Simulation summary

β-Ge3N4 (space group P63/m), +2.4% biaxial strain in the (0001) plane by PBEsol → strain normal to the (0001) plane -1.036 %